First-principles data

compound & system & method & remark & thermodynamic energy threshold E$_{thr}$ at 0 K [eV] \\
\hline
the gas-phase dissociative electron attachment e⁻ + SeCl(NMe2) → Se(NMe2) + Cl⁻ & - & ωB97M-V//ωB97X-D3(BJ) & not checked against measurements & -1.03 \\
gas-phase ion-pair formation e⁻ + TiMe → Ti⁺ + CH3⁻ + e⁻ & - & B2GP-PLYP-D3(BJ)//ωB97X-D3(BJ) & not checked against measurements & 8.86 \\
gas-phase dissociative ionization e⁻ + GeMe2(vinyl) → GeMe(vinyl) + CH3⁺ + 2 e⁻ & - & ωB97M-V//ωB97X-D3(BJ) & not checked against measurements & 11.68 \\
gas-phase ion-pair dissociation e⁻ + TiH$_2$F → TiHF⁺ + H⁻ + e⁻ & - & CCSD(T)//ωB97X-D3(BJ) & not checked against measurements & 9.68 \\
the gas-phase ion-pair formation e⁻ + Htriaz → CH3CHNNNHCH(CH3)2⁺ + CH3⁻ + e⁻ & parent molecule: 1,3-diisopropyltriazene & ωB97M-V//ωB97X-D3(BJ) & not checked against measurements & 9.11 \\
the gas-phase dissociative ionization e⁻ + ZnMe(hmds) → Zn(hmds) + CH3⁺ + 2 e⁻ & hmds: bis(trimethylsilyl)amido & ωB97M-V//ωB97X-D3(BJ) & not checked against measurements & 13.04 \\
gas-phase electron–MgI$_2$ collision process yielding the MgI⁺ fragment ion, a neutral I atom and 2 free electrons & - & CCSD(T)//ωB97X-D3(BJ) & not checked against measurements & 10.77 \\
gas-phase ion-pair formation e⁻ + BMe(OMe) → BMe⁺ + OCH3⁻ + e⁻ & - & PBE0-D3(BJ)//ωB97X-D3(BJ) & not checked against measurements & 11.96 \\
the gas-phase dissociative electron attachment e⁻ + WO2I2 → WO2I⁻ + I & - & B2GP-PLYP-D3(BJ)//ωB97X-D3(BJ) & not checked against measurements; includes a large, rough spin-orbit shift & 1.12 \\
gas-phase dissociative ionization e⁻ + SeMe(SH) → SeMe⁺ + SH + 2 e⁻ & - & B2GP-PLYP-D3(BJ)//ωB97X-D3(BJ) & not checked against measurements & 11.15 \\
gas-phase dissociative electron attachment e⁻ + InH(OMe)2 → InH(OMe) + OCH3⁻ & - & r2SCAN-D4//ωB97X-D3(BJ) & not checked against measurements & 1.46 \\
gas-phase dissociative ionization e⁻ + Si(OH)(OMe)3 → Si(OMe)3 + OH⁺ + 2 e⁻ & - & ωB97M-V//ωB97X-D3(BJ) & not checked against measurements & 18.92 \\
gas-phase dissociative ionization e⁻ + SbH2(OiPr) → SbH2⁺ + OiPr + 2 e⁻ & - & PBE0-D3(BJ)//ωB97X-D3(BJ) & not checked against measurements & 11.35 \\
the gas-phase dissociative ionization e⁻ + GeH2(OMe) → GeH(OMe)⁺ + H + 2 e⁻ & - & ωB97M-V//ωB97X-D3(BJ) & not checked against measurements & 10.47 \\
gas-phase ion-pair dissociation e⁻ + PdF$_3$ → PdF$_2$⁺ + F⁻ + e⁻ & - & CCSD(T)//ωB97X-D3(BJ) & not checked against measurements; a ground state's spin is unsure & 10.10 \\
the gas-phase dissociative ionization e⁻ + S2F2 → SSF⁺ + F + 2 e⁻ & parent molecule: disulfur difluoride & r2SCAN-D4//ωB97X-D3(BJ) & not checked against measurements & 12.49 \\